Calculations on VS<sub>2</sub>H [R3m] with r²SCAN+D3(BJ) yield a conduction-band effective mass of 0.96 m_e.

With SevenNet-l3i5 (machine-learned potential), we obtain for intermetallic Ba<sub>5</sub>Pt<sub>2</sub>Sn [I4/mcm] an elastic modulus C<sub>44</sub> of 13.70 GPa, a Poisson's ratio from the Hill-averaged bulk and shear moduli of 0.332, a longitudinal acoustic velocity (polycrystalline average) of 2.574 km s⁻¹, a transverse sound velocity v<sub>t</sub> of the polycrystalline aggregate of 1.292 km s⁻¹ and a Debye temperature from elastic wave velocities of 128.1 K.